DFT results

Formula	Space group	Case	Functional	Remark	Density of states within about 0.4 eV of the Fermi energy [states/eV per atom]
hexagonal TiMo$_{3}$N$_{4}$	P$\bar{6}$m2	-	AM05	-	0.435
tetragonal PtAu	P4/mmm	-	r²SCAN	doubtful	0.738
monoclinic Al$_{4}$N$_{2}$SbP	Pm	neutral V$_{\mathrm{Al}}$ (site 1 of 4), cell size N$_{atoms}$ = 32	GGA-PBEsol	-	0.158
Nb2CuAl	Pmmm	neutral H interstitial, 32-atom cell	AM05	-	0.589
orthorhombic ordered Hf$_{0.5}$Ti$_{0.5}$ZrNbN$_{3}$	Amm2	-	DFT-LDA	-	0.416
hexagonal YGa$_{2}$	P6/mmm	Li$_{\mathrm{Ga}}$, site fraction 1/16	r²SCAN	-	0.386
AgCuIn4	I422	-	rSCAN	-	0.345
tetragonal Hf$_{2}$Ni$_{2}$Al	P4/mbm	-	BLYP	-	0.623
MoReS2Sb	Pm, no. 6	-	SCAN	-	0.323
rhombohedral CoNiSi$_{4}$	R$\bar{3}$m	-	rSCAN	-	0.171
cubic RuNiAl$_{2}$	Fm$\bar{3}$m	-	MS2	-	0.350
orthorhombic chromium monoboride	-	neutral H$_{\mathrm{i}}$, cell size N$_{atoms}$ = 24	GGA-PBEsol	-	0.655
trigonal GeSi$_{4}$C	P3m1	neutral V$_{\mathrm{C}}$, cell size N$_{atoms}$ = 24	DFT-LDA	doubtful	0.188
trigonal Hf$_{3}$WAl$_{2}$C$_{2}$	P3m1	-	GGA-PBE	-	0.345
fluorite-type Al$_{2}$Cu	-	Ge$_{\mathrm{Al}}$, Ge doping level: 12.5%	WC	doubtful	0.298
tetragonal ThGeTe	I4/mmm	-	GGA-PBEsol	doubtful	0.260
monoclinic NbMo$_{3}$As$_{4}$	Pm	neutral As$_{\mathrm{Mo}}$ (site 2 of 3), -1% biaxial strain in the (001) plane of the ordered structure, 32-atom supercell	GGA-PBEsol	-	0.537
WRuO4	Cmmm	P substituting for O (next to 2 Ru and 1 W), 6.25% P	GGA-PBE	-	0.407
Nb4P4Se3S	C2	-	GGA-PBEsol	doubtful: the average over energy may be far from the value at the Fermi level itself, and can even change the other way	0.499
trigonal CuAl$_{3}$	P$\bar{3}$m1	neutral V$_{\mathrm{Cu}}$, cell size N$_{atoms}$ = 36	GGA-PBEsol	-	0.350
monoclinic IrPt$_{3}$Si$_{4}$	Pm	Co$_{\mathrm{Ir}}$, site fraction 1/4	GGA-PBE	-	0.241
hexagonal ordered W$_{0.25}$Mo$_{0.75}$N	P$\bar{6}$m2	S$_{\mathrm{N}}$ (next to 3 Mo and 3 W), S doping level: 25%	GGA-PBE	-	0.556
monoclinic SnSi$_{4}$C$_{3}$Ge$_{2}$	Cm	-	GGA-PBEsol	-	0.170
HfTaNbC3	Imm2	-	optB88-vdW	-	0.290